When K2Pb2PSb (P3m1) is calculated with HSE06@PBE (remark: doubtful: the step to a band edge, which was taken from another method's bands, may not hold here), the calculated smallest valence-to-conduction band gap at the same k-point is 0.525 eV. When the (11-20) surface of CsRbI2 (R-3m) (13.5 Å film) is calculated with HSE06@PBE, the calculated smallest valence-to-conduction band gap at the same k-point is 4.263 eV. We ran PBE0@PBE on a (100)-oriented film of ZrO2 (zirconium dioxide) (t ≈ 8 Å, outermost O atoms replaced with S) and found that its calculated smallest valence-to-conduction band gap at the same k-point is 3.868 eV. When AgSO3F (silver(I) fluorosulfate) (C2/m) is calculated with PBE+D3(BJ), the calculated smallest valence-to-conduction band gap at the same k-point is 2.665 eV. We ran HSE06@PBE on a sheet of MgP2SnS6 (C2) (1 layer) and found that its calculated smallest valence-to-conduction band gap at the same k-point is 3.143 eV. We ran r2SCAN on a sheet of Al2SeS (P-3m1) (1 layer) and found that its calculated smallest valence-to-conduction band gap at the same k-point is 3.079 eV. We ran HSE06@PBE on a (010)-oriented film of Ga2AlNP2 (about 7 Å thick, orientation given in the ordered crystal's axes, with arsenic in place of the outermost phosphorus) and found that its calculated smallest valence-to-conduction band gap at the same k-point is 2.497 eV. When the (110) surface of rock-salt CaO (Fm-3m) (10.2 Å film) is calculated with PBE0@PBE, the calculated smallest valence-to-conduction band gap at the same k-point is 4.343 eV. In experiments on bulk CaO (NaCl type, Fm-3m), the smallest direct gap is 6.88 eV (single crystal, 2 K, direct gap at X point). We ran HSE06 on WZ gallium(III) arsenide and found that its calculated smallest valence-to-conduction band gap at the same k-point is 1.458 eV. In the lab, GaAs (sphalerite, F-43m) shows a band gap of 1.43 eV (at Γ). When a (001) film of KO4Cl (about 7 Å thick, with Se for the outermost O) is calculated with LAK, the calculated smallest valence-to-conduction band gap at the same k-point is 1.617 eV. We ran LDA on a nanosheet of PtS2 (platinum(IV) sulfide) (P-3m1) (layer count 2) and found that its calculated smallest valence-to-conduction band gap at the same k-point is 1.096 eV. When the (001) surface of CsAlBr4 (cesium tetrabromoaluminate) (Pnma) (10.3 Å thick film) is calculated with HSE06@PBE, the calculated smallest valence-to-conduction band gap at the same k-point is 5.509 eV. We ran HSE06@PBE on a (110)-oriented PbSnTe2 surface (P4/mmm) (9.7 Å thick film) and found that its calculated smallest valence-to-conduction band gap at the same k-point is 0.696 eV. We ran LDA on NaAgClBr (R3m) and found that its calculated smallest valence-to-conduction band gap at the same k-point is 2.296 eV. We ran HSE06 on a nanosheet of PbSnS2 (P2_1/m) (layer count 2) and found that its calculated smallest valence-to-conduction band gap at the same k-point is 1.911 eV. We ran r2SCAN+D3(BJ) on a nanosheet of Bi2Te2Se (R-3m) (layer count 3) and found that its calculated smallest valence-to-conduction band gap at the same k-point is 0.540 eV. In the lab, Bi2Te2Se (R-3m) shows a band gap of 0.3 eV (n-type). When Na2PtH6 (Fm-3m) is calculated with LDA, the calculated smallest valence-to-conduction band gap at the same k-point is 4.105 eV. When a (010)-oriented Ga3As2Sb surface (Imm2) (18.8 Å thick film) is calculated with HSE06+D3(BJ), the calculated smallest valence-to-conduction band gap at the same k-point is 1.053 eV. When a nanosheet of brucite H2MgO2 (layer count 2) is calculated with TPSS, the calculated smallest valence-to-conduction band gap at the same k-point is 3.587 eV. When MgPbSSe (R3m) is calculated with PBE, the calculated smallest valence-to-conduction band gap at the same k-point is 1.151 eV. We ran WC on cubic strontium fluoride (Fm-3m) and found that its calculated smallest valence-to-conduction band gap at the same k-point is 7.089 eV. We ran HSEsol on a (010)-oriented ordered Hf0.5Ti0.5O2 surface (P2_12_12) (10.2 Å thick film) and found that its calculated smallest valence-to-conduction band gap at the same k-point is 4.472 eV. When a (100)-oriented ordered In0.5Ga0.5S surface (Pmn2_1) (7.5 Å thick film) is calculated with HSE06@PBE, the calculated smallest valence-to-conduction band gap at the same k-point is 2.218 eV. When a (10-10)-oriented hexagonal-diamond germanium surface (P6_3/mmc) (slab thickness 10.4 Å, H-passivated) is calculated with HSE06, the calculated smallest valence-to-conduction band gap at the same k-point is 1.352 eV.